Simulation summary

1. NbTi3Si4 (space group Pmmm, No. 47), biaxially strained by +1.5% in the (001) plane: LAK near-Fermi-level density of states (DOS, window half-width ≈ 0.2 eV) 0.543 states/eV per atom
2. TaNbN (space group Cm), +1.6% uniaxial strain along [100]: GGA-PBE near-Fermi-level density of states (DOS, window half-width ≈ 0.2 eV) 0.379 states/eV per atom, E_strain 3.395 meV/atom, uniaxial tensile stress (negative in compression) 5.261 GPa
3. alpha-MoB2, biaxially strained by -3% in the (0001) plane: BLYP near-Fermi-level density of states (DOS, window half-width ≈ 0.2 eV) 0.577 states/eV per atom, average Fermi velocity 5.658 10⁵ m/s, E_strain 30.84 meV/atom, mean biaxial stress (tension positive) -18.17 GPa
4. TiSeS (space group P3m1): r²SCAN (remark: doubtful) near-Fermi-level density of states (DOS, window half-width ≈ 0.2 eV) 0.137 states/eV per atom
5. InSbTe3, sheet: GGA-PBE (remark: doubtful) near-Fermi-level density of states (DOS, window half-width ≈ 0.2 eV) 0.072 states/eV per atom
6. NbSe2, two-dimensional (2D) nanosheet, -1% uniaxial strain along the shortest lattice vector: GGA-PBEsol near-Fermi-level density of states (DOS, window half-width ≈ 0.2 eV) 0.865 states/eV per atom, E_strain 1.004 meV/atom, in-plane uniaxial stress (+ tensile, − compressive) -0.836 N/m
7. MnFeCo6 (space group P4/mmm), -1.6% biaxial strain in the (110) plane: GGA-PBE (remark: doubtful) near-Fermi-level density of states (DOS, window half-width ≈ 0.2 eV) 1.259 states/eV per atom, electron spin polarization in an energy window around EF -32.68 %, largest atomic spin magnetic moment 2.457 μB
8. IrPt3GeSi3 (space group Pm): r²SCAN near-Fermi-level density of states (DOS, window half-width ≈ 0.2 eV) 0.223 states/eV per atom